{"compound": "PaNi2H6", "space_group": "P6/mmm", "method": "r2SCAN", "imaginary part of the dielectric constant due to interband transitions at 3 eV": 7.4, "imaginary part of the dielectric constant due to interband transitions at 5 eV": 4.5}
{"compound": "intermetallic RuAuAl2", "space_group": "No. 123", "method": "r2SCAN", "imaginary part of the dielectric constant due to interband transitions at 3 eV": 8.8, "imaginary part of the dielectric constant due to interband transitions at 5 eV": 9.0}
{"compound": "intermetallic SrAu2InAl", "space_group": "No. 129", "method": "r2SCAN", "imaginary part of the dielectric constant due to interband transitions at 0.5 eV": 107, "imaginary part of the dielectric constant due to interband transitions at 0.75 eV": 48, "imaginary part of the dielectric constant due to interband transitions at 1 eV": 35, "imaginary part of the dielectric constant due to interband transitions at 1.25 eV": 25, "imaginary part of the dielectric constant due to interband transitions at 1.5 eV": 24, "imaginary part of the dielectric constant due to interband transitions at 2 eV": 16}
{"compound": "intermetallic Ag3In2Ga2", "space_group": "No. 12", "method": "r2SCAN", "imaginary part of the dielectric constant due to interband transitions at 3 eV": 9.8, "imaginary part of the dielectric constant due to interband transitions at 5 eV": 2.9}
{"compound": "Pd8Si (palladium silicide)", "space_group": "No. 139", "method": "r2SCAN", "imaginary part of the dielectric constant due to interband transitions at 3 eV": 10, "imaginary part of the dielectric constant due to interband transitions at 5 eV": 5.6}
{"compound": "intermetallic YSc3Ir4", "space_group": "No. 123", "method": "r2SCAN", "imaginary part of the dielectric constant due to interband transitions at 3 eV": 6.8, "imaginary part of the dielectric constant due to interband transitions at 5 eV": 16}
{"compound": "intermetallic Ru2AlSn", "space_group": "No. 123", "method": "r2SCAN", "imaginary part of the dielectric constant due to interband transitions at 0.5 eV": 24, "imaginary part of the dielectric constant due to interband transitions at 0.75 eV": 6.6, "imaginary part of the dielectric constant due to interband transitions at 1 eV": 3.1, "imaginary part of the dielectric constant due to interband transitions at 1.25 eV": 2.4, "imaginary part of the dielectric constant due to interband transitions at 1.5 eV": 4.0, "imaginary part of the dielectric constant due to interband transitions at 2 eV": 8.6}
{"compound": "intermetallic UPb", "space_group": "No. 141", "method": "r2SCAN", "imaginary part of the dielectric constant due to interband transitions at 3 eV": 17, "imaginary part of the dielectric constant due to interband transitions at 5 eV": 9.9}